{"compound": "the gas-phase reaction AlCl2(NMe2) → AlCl2 + NMe2", "method": "PBE0-D3(BJ)", "Al-N bond length to the leaving ligand in the reactant [Å]": 1.751, "total Mayer-Wiberg bond order to the leaving ligand": 0.91, "relaxed force constant of the bond that breaks [N/m]": 422, "q_Bader(leaving ligand) in the reactant [e]": -0.77, "De (frozen fragment geometries) [kJ/mol]": 382}